When the Ru_{Al} defect in α-Al₂O₃ in R3̄c (charge -2, spin 1/2, about C1 symmetry, nucleus: O with 3 Al at 1.77 to 1.90 Å and 1 Ru at 2.10 Å, 2.1 Å from the atom with the most spin) is calculated with DD-PBE0 on HSE06 geometries (remark: this charge is never the stable one), the isotropic part of the ¹⁷O hyperfine tensor is -4.47 MHz, the A_dip(¹⁷O) (A∥ = A_iso + 2A_dip) is -1.23 MHz, the CQ(¹⁷O) is 2.27 MHz and the spin-up minus spin-down electron count in the atom's Voronoi cell is 0.005 electrons.
When Ag on Hf's site in monoclinic HfO2 in P21/c (charge 0, spin 1/2, about C1 symmetry, nucleus: O with 3 Hf at 2.06 to 2.16 Å and 1 O at 2.36 Å, 2.36 Å from the atom with the most spin) is calculated with PBEsol on HSE06 geometries, the isotropic part of the ¹⁷O hyperfine tensor is -24.8 MHz, the A_dip(¹⁷O) (A∥ = A_iso + 2A_dip) is -36.8 MHz, the CQ(¹⁷O) is -3.34 MHz and the spin-up minus spin-down electron count in the atom's Voronoi cell is 0.235 electrons.
When the N_{O}-N_{O} complex in monoclinic ZrO₂ (charge +3, spin 1/2, on the O site with 3 Zr at a mean 2.09 Å and the O site with 3 Zr at a mean 2.09 Å, about C1 symmetry, nucleus: O with 4 Zr at 2.15 to 2.26 Å, 2.63 Å from the atom with the most spin) is calculated with r2SCAN on HSE06 geometries (remark: in a test radical the isotropic part was over 25% off the all-electron value), the isotropic part of the ¹⁷O hyperfine tensor is -3.35 MHz and the A_dip(¹⁷O) (A∥ = A_iso + 2A_dip) is -1.36 MHz.